BeCo2O4 in Imma / r2SCAN / shear elastic modulus: 142 GPa / tensile modulus: 355 GPa